First-principles data

Within VASP (PBEsol), GaAs doped with germanium to 5×10¹⁶ cm⁻³ and strained by +0.3% is found to have an E_bind of 24.5 meV, a root-mean-square radius of 4.04 nm and a dopant freeze-out temperature of 108 K.

GaP with 2×10¹⁶ cm⁻³ Mg at +0.44% strain was studied in VASP (r²SCAN), where its E_bind equals 46.1 meV, its root-mean-square radius equals 2.45 nm and its dopant freeze-out temperature equals 125 K.

Be-doped InP (1.5×10¹⁴ cm⁻³) under +0.6% strain was studied in VASP (PBEsol), where its E_bind equals 29.9 meV, its root-mean-square radius equals 3.32 nm and its dopant freeze-out temperature equals 49.2 K.

B-doped Si (1×10¹³ cm⁻³) under +0.44% strain was studied in VASP (PBEsol), where its E_bind equals 34.5 meV, its root-mean-square radius equals 3.03 nm and its dopant freeze-out temperature equals 41.5 K.

+0.45%-strained GaP with zinc doping of 1×10¹³ cm⁻³ was studied in VASP (r²SCAN), where its E_bind equals 54.5 meV and its root-mean-square radius equals 2.13 nm.

Si with 3×10¹³ cm⁻³ Ga at +0.32% strain was studied in effective-mass theory with HSE06 parameters and dopant level, where its E_bind equals 46.2 meV.

InP with 1.2×10¹⁵ cm⁻³ Si at +0.52% strain was studied in VASP (PBEsol), where its E_bind equals 57.9 meV, its root-mean-square radius equals 1.97 nm and its dopant freeze-out temperature equals 103 K.

SiC with 2.2×10¹³ cm⁻³ P at +0.6% strain was studied in VASP (r²SCAN), where its E_bind equals 44.1 meV, its root-mean-square radius equals 2.96 nm and its dopant freeze-out temperature equals 53.1 K.